We ran LDA on r2SCAN+rVV10 geometries on a slab model of the tetragonal HfO2 (001) surface (P42/nmc, free-standing, 2 cation layers) (indices for (a, b, c) = (3.6, 3.6, 5.2) Å, 2 H2O(ads) per 25 Å² on each side) (remark: not checked against measurements; the film left that phase as it relaxed, and what it became depends on the search) and found that its surface excess energy per unit area relative to the parent crystal and gaseous H2O at 0 K, averaged over both sides is -0.674 J/m² and its energy measured from the monoclinic (P21/c) bulk and a reservoir of free H2O at 0 K is -420.4 meV per cation.
When the Σ11 (77-1)/(-5-57)[1-10] asymmetric tilt grain boundary in rock-salt TiN is calculated with LAK + Landauer transport (remark: the same calculation in r2SCAN missed its lab check on pure metals' clean boundaries), the specific resistance is 1.22 fΩ m², the mean probability of electron backscattering into the (77-1) grain for incidence from that grain is 60.5 %, the mean probability of electron backscattering into the (-5-57) grain for incidence from that grain is 61.9 % and the Landauer conductance per unit area is 0.5006 ×10¹⁵ S/m².
We ran optB88-vdW//r2SCAN+rVV10 on an inhibitor layer of butanethiol (bound by BuSH + OH* → C4H9S* + H2O) on (0001) facet of hexagonal La2O3 bearing 10.0 hydroxyl (OH) groups per square nanometer (slab cell with a surface area of 1.20 nm²) (remark: r2SCAN+rVV10 missed its lab check on layers' densities and losses; the slab has a lower form) and found that its number of molecules per unit area at saturation (until sites run out or further molecules gain over 1.0 eV less than the first) is 5.8 molecules per nm².
We ran r2SCAN+rVV10 on r2SCAN geometries on an interstitial Na atom in sp²-bonded a-BN (EF at midgap) (remark: not checked against measurements; the glass is a bond-switching model) and found that its equilibrium charge state is 1 e.